Computed values

## InGaZnO₄ (amorphous, quench rate = 270 K/ps), In atom (with a share of the trapped electrons; neighbours O at 2.14, 2.20, 2.23 and 2.23 Å; nearest metal Zn at 2.58 Å; 1.97 Å from the defect) at an O vacancy holding one H (charge -1; as H on metal; the missing O was bonded to 1 In, 1 Ga and 1 Zn; nearest metals Zn at 1.6 Å, In at 2.0 Å, Ga at 2.5 Å, Zn at 3.1 Å and Zn at 3.5 Å)
HSE06 ΔSCF on r²SCAN geometries results
remark: not checked against measurements; a learned potential made the glass; it may ionize in a larger cell; metals trap two of the electrons, and in HSE06 such forms are almost never as stable as charge +1; includes a lasting rearrangement of the glass; without the cell's charged background, about 0.2 eV higher per unit of positive charge
ΔEB(In 3d) with respect to the pristine-film In average: -0.83 eV